DFT results

At the r2SCAN+rVV10 level, WCl5 on the (0001) face of low-quartz SiO2 bearing 9.7 geminal silanol groups per nm² (associative (non-dissociative) adsorption at 0.70 nm⁻²) shows a deformation energy of the surface of 0.40 eV, a deformation energy of the adsorbate of 0.50 eV, an interaction energy of the deformed adsorbate and surface of -1.89 eV, a nonlocal dispersion term of the adsorption energy of -0.44 eV, a zero-point energy change on adsorption of 0.02 eV and a highest harmonic wavenumber of the adsorbate of 401 cm-1.